Formula, Space group, Case, Theory, Remark, Result
vapor-phase elimination of atomic H from AlHF2 to give AlF2, -, -, ωB97M-V//ωB97X-D3(BJ), not checked against measurements, D_0 3.70 eV
a-InZnO (In:Zn = 1:2), -, "Zn atom (neighbours O at 1.96, 2.01 and 2.06 Å; nearest metal Zn at 2.63 Å; 1.77 Å from the defect) with the most spin in its sphere at an O vacancy (charge +1; the missing O was bonded to 3 Zn; nearest metals Zn at 1.7 Å, Zn at 1.8 Å, Zn at 2.1 Å, Zn at 2.9 Å and Zn at 3.2 Å)", HSE06 on r2SCAN geometries, not checked against measurements; a learned potential made the glass; it may ionize in a larger cell; the isotropic part lacks core polarization; this form is never the stable one in HSE06, zinc-67 isotropic hyperfine constant 310 MHz; principal ⁶⁷Zn HFCC (smallest in magnitude) 299 MHz; ⁶⁷Zn hyperfine principal value (intermediate in magnitude) 302 MHz; principal ⁶⁷Zn HFCC (largest in magnitude) 330 MHz
gas-phase dissociation SnMe2(OMe)2 → SnMe(OMe)2 + CH3, -, -, r2SCAN-D4//ωB97X-D3(BJ), not checked against measurements, D_0 2.55 eV
monoclinic hafnia, #14, "substitutional carbon impurity at the hafnium site (CHf), q = -4, C relaxed off-site to a vacancy–interstitial-like geometry, no electron–phonon scattering, defect density 1e20 cm⁻³", PBEsol (partly with r2SCAN force constants) + T-matrix and Boltzmann transport, the same calculation in r2SCAN missed its lab check on dopants that give free carriers; the defect's scattering is probably a little low; the host's anharmonic force constants fit less well than usual, mean phonon scattering rate at 1.5 THz due solely to defect-induced IFC changes 84 ns⁻¹; mean phonon scattering rate at 2 THz due solely to defect-induced IFC changes 150 ns⁻¹; mean phonon scattering rate at 3 THz due solely to defect-induced IFC changes 140 ns⁻¹; mean phonon scattering rate at 4 THz due solely to defect-induced IFC changes 150 ns⁻¹; mean phonon scattering rate at 6 THz due solely to defect-induced IFC changes 160 ns⁻¹; mean phonon scattering rate at 8 THz due solely to defect-induced IFC changes 190 ns⁻¹
Al3Ta, I4/mmm, "Al vacancy, the 2b Al site, D022 structure", PBEsol + defect scattering theory, "not checked against measurements; only the initial slope, as a whole at.% may add far less; spin-orbit coupling would change it", "Δρ0,avg/c in the dilute limit 73.5 μΩ cm per at.%"
polar o-Hf0.5Zr0.5O2 with 3.12% of the cations replaced by Mg and 1.56% of the O sites left vacant as compensation, -, "(111) epitaxial film, biaxial strain of -2%, alloy modelled by one Zr16Hf15MgO63 SQS, spatially uniform switching where the spacer layers turn polar and the polar layers turn into spacers", LDA, not checked against measurements, "polarisation switching barrier 47.4 meV per formula unit; reaction energy of polarization switching, E_final − E_initial, without dopant rearrangement 28.4 meV per formula unit; spontaneous polarization Ps (half the switched charge along c) 55.3 μC/cm2"
gas-phase electron-impact dissociative ionization e + MoBr(CO)2 → Mo(CO)2⁺ + Br + 2e, -, -, CCSD(T)//ωB97X-D3(BJ), not checked against measurements; a large triples correction; a ground state's spin is unsure, thermochemical onset at 0 K 10.53 eV
unpassivated Mo(110) surface, -, "reaction H2O → OH* + H* (dissociative adsorption), surface supercell of 1.12 nm²", r2SCAN+rVV10, -, transition-state interatomic distance of the H–O bond broken in the reaction 1.19 Å; lower-bound estimate of the transition structure's imaginary frequency 1191 cm^-1
"O-covered Ir(111) (0.25 ML, fcc sites, 2×2)", -, "C atom (bonded to H, 2 C and Pt; one of 3 alike) of intact adsorbed Pt(MeCp)Me3, coverage 0.98 × 10¹⁴ cm⁻²", r2SCAN on r2SCAN+rVV10 geometries, -, Bader charge on C in the ground state 0.00 e; Bader charge of C with the core hole (hole charge included) -1.22 e; Bader electron gain ΔN of the adsorbate in response to core ionization (overestimates the transferred charge) 0.61; highest minus lowest initial-state C 1s core-level shift (CLS) among like atoms 0.19 eV
rhodium aluminide (RhAl), #221, aluminum-on-rhodium-site plus rhodium monovacancy pair, r²SCAN, not checked against measurements, migration volume 7.5 Å^3; effective attempt frequency ν* from the Vineyard formula 90 THz; magnitude of the unstable-mode frequency at the saddle point 3.9 THz
wurtzite Al0.83Sc0.17N doped with 16.7% Ga on the cation sites, -, "stress-free, single Al32Sc8Ga8N48 special quasirandom structure, collective polarization reversal through the hexagonal-BN-like intermediate", r²SCAN, the same calculation in r2SCAN+rVV10 missed its lab check; real films switch at far lower fields, "intrinsic coercive field from the maximum slope of the switching path, forward 26.5 MV/cm; backward-switching intrinsic Ec, from the steepest gradient of the energy–polarization path 26.6 MV/cm"
freestanding (-101)-oriented monoclinic ZrO2 (P21/c) thin film with a thickness of 8 cation layers, -, "under -1.5% biaxial strain, clean surfaces", r2SCAN+rVV10, not checked against measurements; the k-mesh can miss a band edge, average ionization potential of the two surfaces 6.58 eV; EA (average of both surfaces) 2.54 eV; computed band gap (counting any surface states) 4.04 eV
amorphous SiO2 with a surface F coverage of 4.1 nm⁻², -, "etch step (*O)SiF3 + HF(g) + NH3(g) → *OH + NH3(g) + SiF4(g) (HF breaking the last Si-O back bond, with NH3 as the proton's relay; once the site has reacted with 1 HF), Si site with initial Si-F bond lengths of 1.56, 1.57 and 1.57 Å and Si-O of 1.61 Å, cleavage of the 1.61 Å bond, 1.45 nm² surface cell", r2SCAN+rVV10, "not checked against measurements; one patch of a glass that a learned potential made; one site of one small amorphous model; the surface is metastable, as it has a lower form", "overall reaction energy (isolated reactants to isolated products) -0.20 eV; overall reaction energy at the best site identified (reactants and products both separated) -0.27 eV; reaction energy ΔEr (free reactants to adsorbed products, desorption excluded) -1.38 eV; E_des (both gaseous products together) 1.18 eV"
"w-Al0.67Sc0.33N(0001) capacitor (Pt(111) electrodes, shorted, V = 0)", -, "8 cation planes thick, ordered alloy with zigzag chains of the rarer cation, fcc Pt strained to fit the film, abrupt single-domain model, with 1/3 H added for each outermost cation at its top interface, polarized away from the top interface", r2SCAN+rVV10, not checked against measurements, internal electric field along the film normal (positive along the polarization) 1.0 MV/cm
SiH2OH(ads) on Ru(10-11), -, -, r2SCAN+rVV10//rev-vdW-DF2, "the same calculation in rev-vdW-DF2 missed its lab check; some starts fell apart, so it may be short-lived", "energy of formation from H2O(g), SiH4(g) and H2(g) -3.81 eV"
an isolated pair of neutral Mn and In atoms, -, "lowest electronic state found, classical scattering by the repulsive part of the potential, by centre-of-mass energy", scalar-relativistic PBE0, not checked against measurements, momentum transfer cross-section σmt at a collision energy of 100 eV 4.48 Å²; momentum transfer cross-section σmt at a collision energy of 300 eV 2.69 Å²; momentum transfer cross-section σmt at a collision energy of 1000 eV 1.43 Å²; momentum transfer cross-section σmt at a collision energy of 3000 eV 0.761 Å²
gas-phase reaction Ir(C5Me5)(chd) → Ir(chd) + C5Me5, -, "chd: 1,3-cyclohexadiene", a collision-limit estimate on r2SCAN-D4//PBE0-D3(BJ), not checked against measurements, log10 of an upper bound on the high-pressure rate constant in s⁻¹ at 200 °C -31.5; log10 of an upper bound on the high-pressure rate constant in s⁻¹ at 300 °C -22.2; log10 of an upper bound on the high-pressure rate constant in s⁻¹ at 400 °C -15.7
gaseous ReO2Cl3, -, name: trichlorodioxorhenium, PBE0-D3(BJ)//ωB97X-D3(BJ), not checked against measurements, vertical IP 10.79 eV; adiabatic ionisation energy 10.28 eV; EA_vert 3.43 eV; adiabatic EA 3.81 eV; VDE (anion) 4.17 eV
wurtzite AlN doped with 16.7% B on the cation sites, -, "(0001) film, +1% biaxial strain, Al40B8N48 SQS cell, homogeneous polarization switching via the h-BN-like structure", GGA-PBEsol, the same calculation in r2SCAN+rVV10 missed its lab check; real films switch at far lower fields, "intrinsic coercive field from the maximum slope of the switching path, forward 33.2 MV/cm; backward-switching intrinsic Ec, from the steepest gradient of the energy–polarization path 32.8 MV/cm"
amorphous Ta2O5 with 4.7 OH/nm², -, "reaction Ru(EtCp)2 → Ru(EtCp)* + EtCp* (Ru(EtCp)2 = bis(ethylcyclopentadienyl)ruthenium), supercell area of 1.27 nm²", HSE06-D3(BJ)//r2SCAN+rVV10, r2SCAN+rVV10 missed its lab check on barriers; a lower path may exist; one patch of a glass that a learned potential made; the slab has a lower form, activation energy Ea referenced to the adsorbed state 3.22 eV; energy of the transition state with respect to the separated reactants 1.59 eV
OH⁻ attack on SiH(OH)2–OSiH3 (molecular model of HSQ) in water with cleavage of the Si–O bond, -, "plus 3 explicit H2O, etchant conc. 1 M, proceeding associatively", r2SCAN-D4/SMD//B3LYP-D4, this method missed its lab check, "relative Gibbs energy of the pre-reactive complex (25 °C, separated reactants as zero) -21.5 kJ/mol; ΔG_TS1 relative to the sum of the isolated reactants (Si–O bond making, T = 25 °C) 30.1 kJ/mol; ΔG of the adduct intermediate with respect to the separate reactants at 25 °C 4.9 kJ/mol; Gibbs free energy of TS2 (Si–O bond cleavage) relative to the separated reactants at 25 °C 14.1 kJ/mol; relative Gibbs energy of the post-reaction complex (25 °C, separated reactants as zero) -23.6 kJ/mol"
zirconium nitride (ZrN), #225, "randomly distributed C_N substitutional defects, concentration 6% on the nitrogen sublattice, 2.9 per 100 sites overall", GGA-PBEsol, -, minimum C–C nearest-neighbor distance 3.24 Å; minimum C–N nearest-neighbor distance 3.21 Å; minimum C–Zr nearest-neighbor distance 2.26 Å; minimum N–N nearest-neighbor distance 3.19 Å; minimum N–Zr nearest-neighbor distance 2.26 Å; minimum Zr–Zr nearest-neighbor distance 3.20 Å
gas-phase DEA reaction RhCl2 + e⁻ → RhCl + Cl⁻, -, -, ωB97M-V//ωB97X-D3(BJ), not checked against measurements, thermochemical onset at 0 K -0.52 eV
gaseous i-C3F7I, -, name: heptafluoro-2-iodopropane, ωB97M-V//ωB97X-D3(BJ), -, I 5p contribution to the hole orbital after ionisation without geometry relaxation 96 %; root-mean-square radius of the orbital emptied on vertical ionisation 1.5 Å